Computed values

Crystal; Space group; Method; Result
Pd14PtAg; No. 38; DFT (r2SCAN); "resistivity × MFP, worst axis 10.7 ×10⁻¹⁶ Ω m²; spin polarisation of the current 20 %"
Hf2In; I4/mmm; DFT (r2SCAN); mean ε2 over 800–2500 nm (interband only, no Drude term) 20